Calculated properties

formula	case	method	d(Si–O) of the new bond in the product [angstrom]	d(H–O) of the new bond in the product [angstrom]
α-cristobalite SiO₂(101) with a single-silanol density of 4.9 nm⁻²	reaction O-Si(SiCl3)Cl(OH)* + H2O → O-Si(SiCl3)(OH)2* + HCl (co-reactant's ligand exchange; following O-H* + Si2Cl6 → O-Si(SiCl3)Cl2* + HCl and then O-Si(SiCl3)Cl2* + H2O → O-Si(SiCl3)Cl(OH)* + HCl; the grafted Si is bonded to one O of the surface; SiCl3 = trichlorosilyl), cell area 1.63 nm²	r²SCAN+rVV10	1.64	0.98